Calculated properties

At the rigid-ion Morse (force field) level, GeSi2O6 in C222 shows a volume of 14.9 Å³/atom.